DFT results

According to r²SCAN, CdCu2SiS4 [No. 31] has a BTE-calculated LTC along the a axis at 300 K using r2SCAN of 4.25 W/(m·K), a κ_lat,b (300 K, BTE, r2SCAN) of 3.22 W/(m·K), a lattice thermal conductivity along the c axis at 300 K (BTE, r2SCAN) of 4.25 W/(m·K), a κ-weighted median phonon MFP (r2SCAN, BTE, 300 K) of 150.7 nm, an isotope-pure κph at T = 300 K, averaged over directions (BTE, r2SCAN) of 3.94 W/(m·K) and a four-phonon scattering fraction for heat-carrying modes at 300 K from the Boltzmann transport equation with r2SCAN of 13.3 %.
According to r²SCAN, Zn2Si2As3P [C2] has a r2SCAN electron-phonon coupling constant λ at a doping of 0.1 holes per atom of 0.47, a logarithmic average phonon frequency ω_log at 0.1 holes per atom in r2SCAN of 17.5 meV, a r2SCAN superconducting transition temperature from anisotropic theory with 0.1 holes per atom of 1.7 K and a r2SCAN superconducting transition temperature at a doping of 0.1 holes per atom of 1.6 K.
According to r²SCAN, the (111) face of Ir3Ru [No. 139] has a work function Φ of 5.02 eV.
At the r²SCAN with independent particles and HSE06's gap, at long wavelengths level, Al4C2SeS [No. 156] shows a long-wavelength birefringence in the independent-particle approximation of 0.080 and a long-wavelength refractive index (IPA) of 2.42.
According to r²SCAN+rVV10, with independent particles, Ba2Mn2As2O [P63/mmc] (gap: own, wavelength: 365, period: 100, width: 30, height: 150) has a film RI at 365 nm of 2.63 and a k_film(365 nm) of 1.67.
According to r²SCAN, Nd2NiO4 [P42/ncm] has a shear modulus G of 43 GPa and a Young's modulus (Y) of 117 GPa.
According to G₀W₀@r²SCAN, MgPd5P [P4/mmm] has an excited-electron lifetime at 2 eV from one-shot GW of 11.9 fs, an electron inelastic mean free path λ at 2 eV in the G0W0 approximation of 7.9 nm, an electron inelastic mean free path λ at 5 eV in the G0W0 approximation of 2.1 nm, a quasihole lifetime at 2 eV from one-shot GW of 6.2 fs and a hole IMFP at 2 eV (G0W0) of 1.35 nm.
At the r²SCAN level, AgMg2InS4 [Pmn21] (temperature: 300) shows a lattice thermal conductivity along the c axis at 300 K (BTE, r2SCAN) of 2.39 W/(m·K).
According to r²SCAN, ordered Mg0.5Cd0.5Te [No. 122] has a volumetric mass density of 4.71 g cm⁻³, an E_compound − E_competing phases of 2 meV per atom and a cohesive energy (E_coh) of 2.64 eV per atom.
At the Boltzmann equation in the hybrid HSE06 level, NbLi6RbO6 [No. 166] shows a ratio of coherences' conductivity κC to total lattice thermal conductivity at 300 K (Boltzmann equation, HSE06) of 8.87 %, a lattice thermal conductivity anisotropy κ_max/κ_min at 300 K (HSE06) of 1.08, a κL along the lowest-κL direction (HSE06, 300 K) of 6.32 W/(m·K), a mean relative phonon linewidth at 300 K (HSE06) of 2.0 % and an average κL at 300 K (HSE06, BTE) of 6.49 W/(m·K).
At the r²SCAN level, W2BiAgO8 [No. 12] shows a computed Kane energy parameter of the lowest vertical band-to-band transition of 0.17 eV.
At the HSE06 level, RuMo2Se4 [P1] shows a computed minimum vertical gap between the valence and conduction bands of 0.89 eV. In the lab, RuMo2Se4 (Chevrel phase, R-3) shows a band gap of 1.3 eV.